First-principles data

Task: estimate the PBEsol result for monoclinic Pt2Ni5 [C2/m, no. 12] (remark: without LO-TO splitting).
Answer: highest zone-center phonon frequency 258 cm-1

Task: estimate the LDA result for trigonal Cs2LiIrBr6 [P-3m1, no. 164] (remark: doubtful).
Answer: hole mass (harmonic mean over directions) 2.303 m_e